Simulation summary

formula, symmetry, system, measured, functional, remark, calculated electronic band gap [eV]
rhombohedral Ga4ZnP4S, "R3m, #160", -, -, HSE06, -, 2.28
TiNbSe4, P2/m, -, -, MS0, -, 0.00
rhombohedral Al2Ca3Se6, "R3, #146", -, -, r2SCAN, -, 2.14
tetragonal RuNbK2O6, "P4/mmm, #123", -, -, LDA, -, 0.00
monoclinic scandium sesquiselenide, "P21/m, #11", -, Sc2Se3 (Fddd): band gap = 2.13 eV, HLE17, -, 1.24
monoclinic PdCsBr3, "C2/m, #12", "+4.5% biaxial strain in the (100) plane, other dimensions held", -, r2SCAN, -, 1.51
rhombohedral GaCu2Ba, "R-3m, #166", -, -, HSE06, -, 0.00
monoclinic PtSnS3Se, "C2/m, #12", -, -, revM11, -, 5.98
NaLiTiF6, P312, -, -, mBEEF, -, 5.40
tetragonal Ti2Hf2O, "P4/mmm, #123", -1% uniaxial strain along [110], -, HSE06, -, 0.00
trigonal ordered Sn0.75Ge0.25S1.5Se0.5, "P3m1, #156", -, -, HSE06, -, 0.89
monoclinic ordered In0.25Al0.75N, "Pm, #6", -, -, mBJ, -, 3.07
L12 Pd3V, -, +2.4% biaxial strain in the (111) plane, -, optB88-vdW, not the ground state, 0.00
KCoO2, P4/nmm, +1% biaxial strain in the (001) plane, -, HSE06, not the ground state, 2.87
Cs2K2OAt2, I4/mmm, on the lattice of Cs2Rb2OAt2, -, r2SCAN, -, 1.44
trigonal ordered PtS0.5SeTe0.5, "P3m1, #156", -, -, r2SCAN+rVV10, doubtful: the gap is so narrow that the bands may be crossed or inverted, 0.09
trigonal IrLiK2Br6, "P-3m1, #164", -, -, HSE06, -, 3.04
triclinic BiInRb2Br5Cl, "P1, #1", -, -, evGW0@r2SCAN, -, 3.40
Mg2Zn3S4Te, R3m, -, -, r2SCAN+rVV10+SOC, -, 0.39
tetragonal AlGaScN3, "I4mm, #107", at 8 GPa, -, HSE06, -, 1.90
trigonal Ce2N2Se, "P-3m1, #164", -2% biaxial strain in the (0001) plane, -, DD-r2SCANH, -, 1.68
monoclinic ordered Cd0.75Zn0.25S0.75Te0.25, "Pm, #6", -0.5% biaxial strain in the (010) plane, -, DD-r2SCANH, -, 2.25
trigonal SnCaF6, "P312, #149", at 8 GPa, -, QSGW, -, 11.89
Be2CdZn3Te6, P3m1, +3% shear strain between [1-100] and [11-20], -, DD-PBE0+SOC, -, 1.80